cubic indium oxide, aluminum-molybdenum pair (Al_In–Mo_In), charge +2, spin 1/2, on the In site with 6 O at a mean 2.18 Å and the In site with 6 O at a mean 2.19 Å, about C1 symmetry, nucleus: Al with 5 O at 1.83 to 1.97 Å, part of the defect, 3.53 Å from the atom with the most spin by HSE06 => ²⁷Al C_Q 5.89 MHz, asymmetry parameter η 0.41, ∫(ρ↑ − ρ↓) dV over the atom's Voronoi cell 0.001 electrons
O vacancy with added Cl near the amorphous HfO2/amorphous InGaZnO4 interface, 5.7 Å into the a-HfO2 from interface 1 by HISS (remark: one site in one model; a lower structure may be missing; includes a wider rearrangement of the stack; not checked against measurements) => energy released on binding a free Cl atom, with the Fermi level at the conduction-band minimum of amorphous InGaZnO4 2.57 eV
α-Al2O3(0001), hydroxylated, 15.3 bridging OH groups/nm², reaction O-H* + Mn(EtCp)2 → O-Mn(EtCp)* + EtCpH (first ligand exchange), surface cell area 1.37 nm² by rev-vdW-DF2//r²SCAN+rVV10 (remark: r2SCAN+rVV10 missed its lab check on barriers; crowded by its periodic images; the gas's spin state is unsure) => transition-state energy relative to the separated reactants -0.33 eV
α-cristobalite SiO2(101) with 4.9 single silanols per nm², etch step (*O)3SiCl + HCl(g) + H2O(g) → (*O)2SiCl2 + *OH + H2O(g) (HCl breaking the Si-O back bond, with H2O as the proton's relay), 1.63 nm² cell by RPBE//r²SCAN+rVV10 (remark: not checked against measurements; a better way to the gas may need less) => energy required to desorb the volatile reaction product -0.10 eV
fluorinated monoclinic HfO2(001) surface with 7.6 bridging F atoms per nm², O atom (bonded to O and 2 Hf of the surface) of adsorbed atomic O, θ = 0.95 nm⁻² by HSE06 ΔSCF on r²SCAN+rVV10 geometries (remark: its lab check passed, but had no case like this; one of several forms of this termination; the surface is metastable, as it has a lower form; less sure, as electrons probably drifted into a level that the hole pulls down) => E_B(O 1s) (adsorbate-free surface E_vac = 0, calibrated to one experimental line) 538.33 eV, O 1s BE shift from the substrate signal 1.85 eV
C in Fd-3m, Zr on C's site, charge -1, spin 1/2, about D2d symmetry, nucleus: C with 4 C at 1.53 to 1.57 Å, 2.96 Å from the atom with the most spin, mean of 8 alike by DD-PBE0 on HSE06 geometries => ¹³C isotropic hyperfine parameter a_iso 6.77 MHz, dipolar ¹³C hyperfine coupling constant T (A∥ = a_iso + 2T) 0.42 MHz, ∫(ρ↑ − ρ↓) dV over the atom's Voronoi cell 0.009 electrons
zinc-blende GaP in F-43m, N on P's site next to interstitial H, charge -1, atom: P with 4 Ga at 2.33 to 2.41 Å, 2.8 Å from the defect by r²SCAN ΔSCF (remark: such values missed their lab check, which had only other elements; one k-point can split like atoms by about 0.3 eV) => P 2p core-level shift relative to the perfect crystal -0.47 eV, initial-state contribution to the P 2p core-level shift relative to the perfect crystal -0.44 eV, final-state relaxation contribution to the P 2p BE shift from the perfect-lattice value -0.03 eV
two-HF pathway for Ta–O cleavage in the TaO(OH)2-OTaO(OH)2 model of Ta2O5 in aqueous solution, 3 additional explicit water molecules, 1 M preassociated etchant, incoming ligand binds to the metal first by PBE0-D3(BJ)/SMD//B3LYP-D4 (remark: this method missed its lab check; the change with temperature is unreliable; rough, as its top isn't a saddle; the metal has fewer neighbors than in many solids, so may react far more easily than its film; the metal may hold too few waters; ωB97M-V's barriers on metals are below measured ones; forms with a further bridge, which can be much lower, were left out) => common logarithm of the transition-state theory (TST) rate per bond per second with 1 molar pre-associated etchant at 80 °C 3.6
non-crystalline Si3N4 functionalized with NH2 at 4.3 groups/nm² and NH at 4.3 groups/nm², F atom (in C4F5; bonded to C; F-C 1.31 Å; one of 2 alike) of reacted hexafluorobutadiene (split into C4F5 (on N) and F (on Si)), θ = 0.86 nm⁻² by HSE06 ΔSCF on r²SCAN+rVV10 geometries (remark: not checked against measurements; one small patch, and a learned potential made the glass; the surface is metastable, as it has a lower form; other products may be lower) => F 1s chemical shift referenced to F bonded to C in gas-phase C4F6 (F–C 1.31 Å) -2.29 eV
Ru(PF3)3 adsorbed on Al/Ru-terminated RuAl(110) by rev-vdW-DF2 (remark: this method missed its lab check) => ΔE_form (ref. Ru(s), HF(g), PH3(g), H2(g)) -7.43 eV
SiO2 on Si0.75Ge0.25(110) strained to Si, O atom (bonded to 2 Si at 1.61 to 1.62 Å with an angle of 131°; 2.6 Å from the defect's centre; 5.3 Å into the amorphous SiO2 from the interface) at an O dangling bond (backed by one Si) with F in place of the O (charge 0; 5.8 Å into the amorphous SiO2 from the interface) in a stack by HSE06 (remark: one small model of the interface) => net charge on O from ground-state IAO population analysis -0.93 e
SiO2 on GaN(1-100), Ga atom (bonded to 3 N at 1.86 to 1.88 Å; 0.0 Å from the defect's centre; 1.0 Å into the GaN from the interface) at a Ga dangling bond (backed by three N) (charge +1; 1.0 Å into the GaN from the interface) in a stack by PBEsol ΔSCF on HSE06 geometries (remark: atoms' shifts narrowly missed their lab check; one small model of the interface) => Ga 2p XPS peak shift towards higher binding energy from the mean peak position inside defect-free GaN 1.50 eV, Ga 2p ΔBE (initial-state part, ref. mean BE inside GaN without the defect) 1.53 eV, Ga 2p CLS, final-state term (zero at the mean line inside defect-free GaN) -0.03 eV